Computed values

compound	case	method	remark	relaxation contribution to the Zn 2p3/2 chemical shift with respect to the substrate peak [eV]
hydroxylated wurtzite ZnO(0001) (5.6 bridging OH/nm²)	surface Zn atom (bonded to 3 O, and to O of the adsorbate; 1.4 Å below the adsorbate-free surface's top heavy atom) beside the adsorbed product of the step O-InMe2* + H2O → O-InMe(OH)* + CH4 (earlier: InMe3 binds at O-H and loses Me as CH4), coverage 0.92 per nm²	r2SCAN ΔSCF on r2SCAN+rVV10 geometries	its lab check passed, but had no case like this; the slab has an unscreened polarization field; the product may have lower forms	0.16